Li6CrF12 (R-3, no. 148) by r2SCAN shifted to the HSE06 gap => static refractive index n(0) 2.40, electronic part of the relative permittivity (εel) 5.77, real refractive index (589 nm) 1.70, long-wavelength birefringence 0.014, Δn(589 nm) 1.709, direct absorption edge (α = 1 μm⁻¹) 1.38 eV
C13H12ClNO (P2_1, no. 4) by r2SCAN+rVV10 shifted to the HSE06 gap => static refractive index n(0) 1.95, electronic part of the relative permittivity (εel) 3.80, real refractive index (589 nm) 2.09, long-wavelength birefringence 0.430, Δn(589 nm) 0.547, Abbe value 6.4
Cs2AgCrBr6 (Fm-3m, no. 225) by r2SCAN+U+rVV10 shifted to the HSE06 gap => static refractive index n(0) 2.13, electronic part of the relative permittivity (εel) 4.55, real refractive index (589 nm) 2.43, direct absorption edge (α = 1 μm⁻¹) 2.57 eV, theoretical absorption onset energy minus bandgap 0.51 eV, direct absorption edge (α = 10 μm⁻¹) 2.60 eV
Sr3YbIrO6 (R-3c) by r2SCAN shifted to the HSE06 gap => static refractive index n(0) 2.08, electronic part of the relative permittivity (εel) 4.32, real refractive index (589 nm) 2.18, long-wavelength birefringence 0.362, Δn(589 nm) 0.529, Abbe value 9.6